Relaxed structures from a DFT study of the gas-phase ligand exchange SiH2(CH3)2 + BH3 → SiH3CH3 + BH2CH3

They can include metastable forms and fragments. Learned potentials proposed many of the starting structures.

The reactants' complex (1 B, 2 C, 11 H and 1 Si atoms, singlet), relaxed in ωB97X-D3(BJ):
15
pbc="F F F"
C -0.528 1.733 -0.34
H -0.883 1.516 -1.358
H -1.398 2.009 0.275
H 0.153 2.599 -0.373
Si 0.343 0.269 0.401
H -0.522 -0.675 1.427
H 1.021 0.746 1.647
C 1.633 -0.577 -0.633
H 1.266 -0.776 -1.65
H 1.914 -1.539 -0.176
H 2.538 0.048 -0.693
B -1.257 -1.241 0.535
H -0.984 -0.847 -0.59
H -2.354 -0.873 0.86
H -0.942 -2.393 0.667
